Simulation summary

* Fe3CoN4 in P-43m, +1% biaxial strain in the (001) plane: PBEsol+DMFT largest long-lived d-shell local moment in the paramagnetic state 0.285 μ_B, instantaneous d-shell moment (maximum over sites) 1.847 μ_B, quasiparticle mass enhancement 1.430
* AsS2 in Pa-3: rev-vdW-DF2 electronic density of states near the Fermi level (within about 0.4 eV) 0.706 states/eV per atom, relative energy vs. the C2/m polymorph 259.7 meV per atom
* Al8Pb in I4/mmm: SevenNet-l3i5 (machine-learned potential) heat of formation 0.09 eV/atom
* Ca3VN3 in Cmcm: hybrid DFT (HSE06) calculated lowest direct band-gap energy E_dir 1.953 eV
* MnPt2Li in Fm-3m: DFT (PBEsol) (remark: not the ground state) electronic density of states near the Fermi level (within about 0.2 eV) 0.383 states/eV per atom, mean carrier speed at the Fermi energy 3.819 10⁵ m/s, spin polarization around the Fermi energy 35.06 %, modulus of rigidity (Hill average) 62.73 GPa, VRH Young's modulus 166.0 GPa, C11 197.0 GPa
* Ba2In2O5 in C2/m: DFT (PBEsol) median optical transition energy 7.268 eV
* NaHgN3O6 in R3: hybrid DFT (HSE06) (remark: doubtful: two programs disagree under PBEsol) calculated bandgap 2.35 eV
* Hf3Zr2In3 in Immm: hybrid DFT (HSE06) heat of formation -0.24 eV/atom